When InAl4PAs4 in Cm is calculated with LAK (remark: doubtful), the electron effective mass m* is 0.36 m_e.
When the (001) face of Pd$_5$AuAl$_6$ in P2/m (film thickness 19.5 Å) is calculated with HSEsol (remark: doubtful: it includes the strain energy of another functional's geometry), the surface energy γ is 1.47 J/m^2.
When the (110) surface of LiScIrSb in F-43m (9.0 Å film) is calculated with vdW-DF-C09, the work function Φ is 2.22 eV.
When Mn substituting for Co (site 1 of 5) in RuCo in P3m1 (20% Mn) is calculated with rev-vdW-DF2, the DOS within ~0.4 eV of E$_F$ is 1.145 states/eV per atom, the spin polarization near the Fermi level is -5.62 %, the cell spin magnetic moment is 3.827 μB and the largest local magnetic moment (spin contribution) is 1.401 μB.
We ran r2SCAN on the (11-20) face of CrTiHfN$_3$ in P3m1 (film thickness 7.7 Å) (remark: not the ground state) and found that its magnetic moment is 0.52 μB/atom.
We ran PBEsol on Pt$_4$Cu$_2$InGa in I4/mmm and found that its cell volume per atom is 14.5 Å³ per atom.
When a neutral arsenic self-interstitial in K$_2$PtAs$_2$ in C2/c (30-atom simulation cell) is calculated with HSE06 (remark: doubtful), the calculated largest energy gap near the Fermi level is 0.506 eV.
We ran SOGGA on a 2D sheet of InPbClI$_2$ in Cmcm (number of layers: 1) (remark: doubtful: it includes the strain energy of another functional's geometry) and found that its formation enthalpy is -0.70 eV per atom.
We ran r2SCAN on Be$_3$HgS$_4$ in P-43m and found that its cell volume per atom is 17.1 Å³ per atom.
We ran SG4 on the neutral hydrogen interstitial in Hf$_3$Ti$_2$Se$_9$Te in P3m1 (45-atom supercell, elemental reference states) (remark: doubtful: it includes the strain energy of another functional's geometry) and found that its formation energy E$_f$ is 0.60 eV.
When the (110) face of Ti$_2$Ni$_3$Si$_4$ in Cmce (film thickness 7.0 Å) is calculated with r2SCAN+rVV10, the surface energy γ is 2.20 J/m^2.
We ran PET-OMat-S (machine-learned potential) on Sc$_4$FeRh$_3$ in I4/mmm and found that its cell volume per atom is 16.4 Å³ per atom.
When lead at the tin position in 4H-tin disulfide (1 in every 8 substituted) is calculated with rVV10, the energy of substitution is 1.22 eV.
When the neutral oxygen interstitial in Ti$_{10}$CuSb$_5$ in C2 (32-atom simulation cell) is calculated with r2SCAN, the DOS within ~0.4 eV of E$_F$ is 0.786 states/eV per atom.
When a neutral vacant bismuth site (site 1 of 2) in BaBi$_4$O$_6$Cl$_2$ in I4/mmm (26-atom simulation cell) is calculated with vdW-DF2, the DOS within ~0.4 eV of E$_F$ is 0.747 states/eV per atom.
We ran PBEsol on Mg$_3$Y$_3$Hg$_3$TlIn$_2$ in Imm2 and found that its cell volume per atom is 23.0 Å³ per atom.
We ran r2SCAN on the (010) surface of LaPTe in Pnma (8.0 Å film) and found that its E$_{vac}$ − E$_{VBM}$ is 4.57 eV.
We ran r2SCAN on RhPt$_2$Zn$_4$ in I4/mmm and found that its cell length a is 5.809 Å and its lattice parameter c is 6.318 Å.
We ran rVV10 on a 2D sheet of BiSb$_5$Se$_6$Te$_3$ in Cm (number of layers: 1) and found that its E$_{vac}$ − E$_{VBM}$ is 5.71 eV.
When a thin film exposing the (100) face of Pt$_2$Pd$_2$Sn (approximately 9 Å in thickness, {100}-oriented in the parent tetragonal frame, cobalt in place of the outermost palladium) is calculated with HSE06, the calculated band gap is 0.00 eV.
We ran PET-MAD-S 1.6 (machine-learned potential) on the (010) surface of Ba2IrO3 in Immm (6.0 Å film) and found that its surface energy γ is 1.27 J/m^2.
When a sheet of Mg2Ga2S5 in P-3m1 (1 layer) is calculated with r2SCAN+D3(BJ), the CBM depth below vacuum is 3.74 eV.
When gallium at the zinc position (next to 4 Al, 4 Hf and 4 Zn) in Hf$_2$Zn$_3$Al$_3$ in Pmmm (1 in every 12 substituted) is calculated with HSE06, the DOS within ~0.4 eV of E$_F$ is 0.236 states/eV per atom.
When Ga$_3$Al$_3$N$_4$As$_2$ in P3m1 is calculated with PBEsol, the DOS within ~0.4 eV of E$_F$ is 0.150 states/eV per atom.
When the (110) surface of Cr2FeAl in F-43m (4.0 Å film) is calculated with PBEsol (remark: doubtful), the magnetic moment is 0.52 μB/atom.
When a thin film exposing the (10-10) face of Na$_3$Sr$_3$Sb$_2$Bi (thickness ≈ 14 Å, indices referred to the ordered cell, Eu substituted for the outermost Sr) is calculated with r2SCAN, the E$_{vac}$ − E$_{VBM}$ is 2.63 eV.
We ran PBEsol+DMFT on bromine at the nitrogen position in ε-tricobalt nitride (1 in every 6 substituted) and found that its largest lasting magnetic moment of any d shell in the paramagnetic regime is 0.600 μB and its maximum equal-time d-shell moment is 1.569 μB.
When CeNiAs in P-6m2 is calculated with PBEsol+SOC, the largest local magnetic moment (spin contribution) is 0.439 μB and the maximum on-site orbital magnetic moment (absolute value) is 0.248 μB.
When the (010) face of Ni$_2$AgSn in Ama2 (film thickness 9.6 Å) is calculated with PBEsol, the DOS within ~0.2 eV of E$_F$ is 0.786 states/eV per atom.
When a neutral vacant carbon site (next to 3 Hf and 3 V) in Hf$_5$VC$_2$N$_4$ in P3m1 (48-atom supercell, elemental reference states) is calculated with r2SCAN (remark: doubtful: the cells may be in different spin or electronic states, so their differences needn't come from the stated change), the formation energy E$_f$ is 1.05 eV.
When the (11-20) face of Ti$_3$VC$_2$Sb$_2$ in P3m1 (film thickness 8.0 Å) is calculated with r2SCAN+SOC (remark: doubtful: it includes the strain energy of another functional's geometry), the surface energy γ is 1.71 J/m^2.
We ran r2SCAN+SOC on Ba3Pd2Ga2 in Immm (remark: doubtful: it includes the strain energy of another functional's geometry) and found that its formation enthalpy is -0.57 eV per atom.